clean Ge(111)-(2×2) adatom reconstruction, reaction Si3H8(g) → Si3H7* + H* (dissociative adsorption; Si3H7 goes to the Ge rest atom and H to the Ge adatom) at an adatom and the nearest rest atom (bare Ge and bare Ge), A = 1.66 nm² per surface cell; r2SCAN+rVV10 (remark: this method missed its lab check on barriers); activation barrier (from the adsorbed state): 0.59 eV; transition-state energy (relative to the separated reactants): 0.13 eV; reverse barrier: 1.35 eV; overall barrier (largest rise from any state to a later one): 0.59 eV
amorphous In-Ga-Zn oxide (In:Ga:Zn = 10:1:1), O atom (bonded to 3 In; 3.89 Å from the defect) at interstitial H (charge -1; as a hydroxyl; nearest metals In at 2.5 Å, In at 2.7 Å, In at 2.8 Å, Ga at 2.8 Å and Ga at 2.9 Å); LAK on r2SCAN geometries (remark: such values missed their lab check; a learned potential made the glass; it may ionize in a larger cell; metals trap two of the electrons, and in HSE06 such forms are almost never as stable as charge +1); quadrupole coupling C_Q of ¹⁷O: 3.64 MHz
orthorhombic HfSi2 (space group Cmcm), freestanding 1.48-nm-diameter nanowire oriented along the [100] direction, Hf13Si26 per period, 39 atoms in total; r²SCAN (remark: this method missed its lab check on elements' work functions; partly reconstructed from the ideal cut); work function: 4.08 eV
Ga-Zn-O in the amorphous phase (Ga:Zn at. ratio 1:2), Zn atom (bonded to 4 O; 3.74 Å from the defect) at interstitial H (charge -1; as H on metal; nearest metals Zn at 1.7 Å, Zn at 1.8 Å, Zn at 1.9 Å, Zn at 2.6 Å and Zn at 3.3 Å); LAK on r2SCAN geometries (remark: such values missed their lab check; a learned potential made the glass; usually not the lowest form at this charge; the sign means little, as η is near 1); quadrupole coupling C_Q of ⁶⁷Zn: -17.7 MHz
orthorhombic TiSi2 (space group Fddd), substrate-free layer, 0.62 nm thick, parallel to the (010) plane, at 300 K with current in the [100] direction, ordered fluorine adatoms on the upper surface at 4.9 per nm², 9 atomic planes, both surfaces ending in silicon and cut 0.72 Å above the nearest underlying titanium plane, axes a, b, c in order of increasing length; RPBE on rescaled r2SCAN geometries (remark: not checked against measurements); ballistic conductance per width (Fermi level shifted by -0.2 eV): 2.99 G₀/nm; ballistic conductance per width (Fermi level shifted by -0.1 eV): 2.44 G₀/nm; ballistic conductance per width (Fermi level shifted by +0.1 eV): 2.75 G₀/nm; ballistic conductance per width (Fermi level shifted by +0.2 eV): 3.53 G₀/nm
clean Pd(111) surface, Cl atom (in Cl3Si; bonded to Si, and to Pd of the surface) of reacted Si2Cl6 (split into Cl3Si (on Pd), 2 × Cl (on Pd) and ClSi (on Pd)), θ = 0.95 nm⁻²; r2SCAN on r2SCAN+rVV10 geometries (remark: other products may be lower); Bader charge of Cl (ground state): -0.64 e; Bader charge of Cl (with the core hole, counting its charge): -0.05 e; adsorbate's gain of Bader electrons with the core hole (which overstates the charge transfer): 0.68
Pt atom at the [1-100]-axis symmetric tilt grain boundary on the (11-22) plane of hcp Ru, areal solute density 1/0.95 nm⁻²; r²SCAN (remark: only its sign was checked against measurements; the host has moments that may be an artifact); Rice-Wang change in the work of separation per solute atom (negative if embrittling) (solute at its most stable site on either fracture surface): -0.70 eV; change in the work of separation per area (solute at its most stable site on either fracture surface): -0.12 J/m²
bare WC(0001), ending in W, ordered monolayer of the thiol C8H18S (R-SH → RS* + ½ H2, R = octyl), packing density 4.55 molecules/nm², 1 per supercell; optB88-vdW on rev-vdW-DF2 geometries (remark: not checked against measurements); reaction energy per molecule (from the uncoated surface and the gas, negative if favourable): -3.27 eV
amorphous In-Ga-Zn-O (In:Ga:Zn = 1:4:1), Ga atom (bonded to 6 O; 3.65 Å from the defect) at interstitial H (charge +1; as a hydroxyl; nearest metals Ga at 2.5 Å, Ga at 2.5 Å, Ga at 2.8 Å, Ga at 2.8 Å and In at 3.0 Å); LAK on r2SCAN geometries (remark: such values missed their lab check; a learned potential made the glass; the sign means little, as η is near 1); quadrupole coupling C_Q of ⁷¹Ga: -23.5 MHz
clean InAs(001)-β2(2×4), reaction HCl(g) → Cl* + H* (dissociative adsorption) at the two atoms of one dimer (bare As and bare As), the dimer is a top one, 2.96 nm² cell; transition-state theory on RPBE//r2SCAN+rVV10 (remark: r2SCAN+rVV10 missed its lab check on barriers); log10 of the rate of crossing the barrier in s⁻¹ (from the gas at 1 Torr, per free site, 400 °C): -4.2; log10 of the rate of crossing the barrier in s⁻¹ (from the gas at 1 Torr, per free site, 550 °C): -2.8; log10 of the rate of crossing the barrier in s⁻¹ (from the gas at 1 Torr, per free site, 700 °C): -1.8
the gas-phase ligand exchange Ru(CH3)Cp(CO)2 + Al(CH3)3 → Ru(CH3)2(CO)2 + Al(CH3)2Cp; r2SCAN-D4//ωB97X-D3(BJ) (remark: not checked against measurements); transition-state enthalpy at 298 K (relative to the separated reactants, singlet path, step 1 of 2): 91.4 kJ/mol
cubic CdTe (space group F-43m), strained along the (111) plane normal, no lateral cell relaxation; RPBE; true tensile stress (at 12% tensile strain): 3.96 GPa; true tensile stress (at 12.8% tensile strain): 3.87 GPa; true tensile stress (at 13.5% tensile strain): 3.73 GPa; true tensile stress (at 15% tensile strain): 3.35 GPa
gaseous Sn(Me-amd)2, name: bis(N,N'-dimethylacetamidinato)tin; ωB97M-V//ωB97X-D3(BJ) (remark: the ion is at best metastable); Sn 5p share of the extra electron's orbital in the rearranged anion: 88 %; N 2p share of the extra electron's orbital in the rearranged anion: 6 %; root-mean-square radius of the extra electron's orbital in the rearranged anion: 2.2 Å
cubic Ta (space group Im-3m), Ir randomly substituted for Ta, 3.0 defects per 100 lattice sites; r2SCAN on PBEsol geometries; rough share of the projected density of states at the Fermi level (on Ta): 99 %; rough share of the projected density of states at the Fermi level (on Ir): 1 %
cubic CuZn (space group Pm-3m), (111)-oriented surface, stepped cleavage, slab 16.9 Å thick, in-plane lattice vectors of 4.13 and 7.15 Å, top copper atom; r²SCAN (remark: may depend on the slab's thickness); Bader charge: -0.13 e; shortest Cu-Zn distance: 2.383 Å
wurtzite AlN (space group P63mc), complex of a B-for-Al substitution and H at an interstitial site, total magnetization (μB): 1 for q = 0, 0 for q = -1, metastable minimum for q = -1; HSE (remark: one charge is never the lowest (negative U); such values missed their lab check); emission width at 0 K (hole capture at charge -1): 0.76 eV
ZnInGaO4 (space group R3m), Ba on In's site, ordered model, charge -1, no free-carrier scattering, 1e20 defects/cm³; HSE06 (partly with r2SCAN force constants) + T-matrix and Boltzmann transport (remark: the same calculation in r2SCAN missed its lab check on dopants that give free carriers; the defect's scattering is probably a little low; the real, disordered material conducts heat much less well); lattice thermal conductivity at 300 K (perpendicular to c): 22.2 W/(m K); lattice thermal conductivity at 300 K (along c): 14.9 W/(m K)
amorphous In-Ga-Zn-O (In:Ga:Zn = 2:1:1), O atom (bonded to 2 In and 2 Zn; 3.07 Å from the defect) at an O vacancy holding one H (charge +1; as H on metal; the missing O was bonded to 3 In and 1 Zn; nearest metals In at 2.0 Å, Zn at 2.0 Å, In at 2.3 Å, In at 2.4 Å and Ga at 3.2 Å); LAK on r2SCAN geometries (remark: such values missed their lab check; a learned potential made the glass); quadrupole coupling C_Q of ¹⁷O: 2.23 MHz
reaction Ni(iPr-amd)* → Ni* + iPr-amd* on Al-terminated NiAl(100), iPr-amd: N,N'-diisopropylacetamidinate; harmonic transition-state theory on rev-vdW-DF2 (remark: this method missed its lab check on barriers; no saddle was found on the path); log10 of the forward rate constant in s⁻¹ (200 °C): 5.9; log10 of the forward rate constant in s⁻¹ (300 °C): 7.3; log10 of the forward rate constant in s⁻¹ (400 °C): 8.4; log10 of the backward rate constant in s⁻¹ (300 °C, per site at unit coverages): 3.9
aqueous cleavage of the Si-Si bond of Si(OH)2-Si on an edge of a ten-atom silicon cage capped with H, as on a (100) face (a cluster model of silicon), by water (helped by H3PO4), microsolvated by 3 extra waters, 1 mol/L etchant, associative route; ωB97M-V/SMD//B3LYP-D4 (remark: this method missed its lab check); Gibbs energy barrier at 25 °C (largest rise from the reactants or any minimum reached first): 86.2 kJ/mol; log10 of the Eyring rate per bond in s⁻¹ (25 °C, 1 mol/L of etchant): -2.3; log10 of the second-order Eyring rate constant per bond in L mol⁻¹ s⁻¹ (25 °C, dilute limit): -2.3
silylation channel of the gas-phase SiBr4 + SiH2Cl2 reaction leading to SiHCl2SiBr3 + HBr; ωB97M-V//ωB97X-D3(BJ) (remark: not checked against measurements); activation enthalpy at 298 K (from separated reactants, singlet path): 267.3 kJ/mol
rutile (TiO2), Os-for-Ti substitution, net magnetization 2 μB (q = +2), 3 μB (q = +1); HSE (remark: depends on the cell's size; the host also self-traps holes; such barriers missed their lab check, and real ones can be far lower); Marcus capture barrier (hole capture at charge +1): 0.06 eV
cubic InP (space group F-43m), Pt at an interstitial site, in the lowest-energy configuration along its migration path; r²SCAN (remark: this method missed its lab check); lowest principal value of the elastic dipole (positive if it expands the crystal) (charge 0): 4.9 eV; middle principal value of the elastic dipole (positive if it expands the crystal) (charge 0): 5.9 eV; highest principal value of the elastic dipole (positive if it expands the crystal) (charge 0): 7.7 eV
clean monoclinic HfO2(001) slab, surface Hf atom (bonded to 4 O, and to 2 F of the adsorbate; 0.8 Å below the adsorbate-free surface's top heavy atom) beside intact adsorbed SiF4, θ = 0.95 nm⁻²; PBEsol ΔSCF on r2SCAN+rVV10 geometries (remark: its lab check passed, but had no case like this; the surface is metastable, as it has a lower form; its calibration, in a metal, may not carry over; at best metastable, as a reacted form is lower; a bond of the surface opens; less sure for a transition metal in a compound); core-level Hf 4f7/2 binding energy (from the vacuum level of the adsorbate-free surface, calibrated to one measured line): 22.20 eV
a-Zn2SiO4, reaction Si-O + NH3 → Si-NH2 + H-O of one molecule with one Si-O bond, scission of one typical 1.61 Å bond, first shell of attacked Si: 4 O, of departing O: 1 Si + 2 Zn, O-centered angles involving this bond 108° and 143°; r2SCAN+rVV10 (remark: barely checked against measurements; a learned potential made the glass; other bonds change too; probably about 0.2 eV too low, to judge by coupled cluster on molecules; the search is unsure in glasses with a metal; includes the molecule's move from another atom, where it may react more easily; the attacked bond doesn't fully break); activation barrier (from the molecule's lowest state beside the bond): 1.75 eV
single Al adatom on monolayer WS2 under 3% of biaxial tension; transition-state theory on rev-vdW-DF2 with r2SCAN+rVV10's prefactor (remark: the same calculation in r2SCAN+rVV10 missed its lab check on barriers); rate per path of hopping in the easiest direction (25 °C): 3.1e+08 s⁻¹; rate per path of hopping in the easiest direction (100 °C): 2.1e+09 s⁻¹; rate per path of hopping in the easiest direction (250 °C): 1.9e+10 s⁻¹; rate per path of hopping in the easiest direction (400 °C): 6.3e+10 s⁻¹
clean amorphous Al2O3 surface, F atom (in F5W; bonded to W, and to Al of the surface; F-W 2.00 Å, F-surface Al 1.99 Å) of reacted WF6 (split into F5W (on Al and O) and F (on Al)), θ = 0.90 nm⁻²; r2SCAN ΔSCF on r2SCAN+rVV10 geometries (remark: not checked against measurements; one small patch, and a learned potential made the glass; other products may be lower); initial-state part of the F 1s shift (relative to F bonded to W in gaseous WF6): -0.97 eV
amorphous In-Ga-Zn-O (In:Ga:Zn = 4:1:1), In atom (bonded to 6 O; to 7 O without the defect; 2.55 Å from the defect) at an O vacancy (charge +2; the missing O was bonded to 4 In; nearest metals In at 2.0 Å, In at 2.6 Å, In at 2.6 Å, In at 2.7 Å and In at 3.6 Å); HSE06 on r2SCAN geometries (remark: such values missed their lab check, which had only other elements; a learned potential made the glass; includes a lasting rearrangement of the glass; the sign means little, as η is near 1); quadrupole coupling C_Q of ¹¹⁵In: 148 MHz
(-111)-oriented monoclinic ZrO2 after surface hydroxylation (4.5 × 10¹⁴ OH/cm² in bridging sites), surface Zr atom (bonded to 6 O, and to I of the adsorbate; 1.5 Å below the adsorbate-free surface's top heavy atom; one of 2 alike) beside intact adsorbed HfI4, θ = 0.75 nm⁻²; r2SCAN ΔSCF on r2SCAN+rVV10 geometries (remark: its lab check passed, but had no case like this; its calibration, in a metal, may not carry over; a bond of the surface opens; less sure for a transition metal in a compound); core-level Zr 3d5/2 binding energy (from the vacuum level of the adsorbate-free surface, calibrated to one measured line): 186.18 eV
α-cristobalite SiO2(101) with 4.9 NH2 per nm², etch step (*O)3Si(NH2) + HCl(g) → (*O)3SiCl + NH3(g) (HCl replacing NH2), 1.63 nm² cell; HSE06-D3(BJ)//r2SCAN+rVV10 (remark: not checked against measurements; a proton is already shared or passed in the adsorbed state; the surface is metastable, as it has a lower form); adsorption energy before reaction (negative if bound): -0.78 eV
first intermediate in the aqueous cleavage of the Si-N bond of Si(NH2)F2-N(SiH3)2 (a cluster model of silicon nitride) by HF with H3PO4, 3 further explicit waters, etchant at 1 mol/L, its parts already together, associative path; at this point: adduct; B3LYP-D4/C-PCM; Si-N distance (bond to the leaving group): 1.725 Å
monoclinic Al7BN8 (space group Cm), Pd-for-B substitution, alloy with ordered site occupancies, growth conditions best suited to forming the defect, μ_Pd − μ_Pd(elemental) = -0.13 eV, μ_B − μ_B(elemental) = -1.72 eV; r2SCAN with HSE06 band edges (remark: the host itself is unstable; the chemical potentials are unsure; not converged with the cell's size; the defect may not keep this charge in a larger cell; an unsure finite-size correction; not checked against measurements); formation energy with Fermi level at valence band top (charge +3): 1.35 eV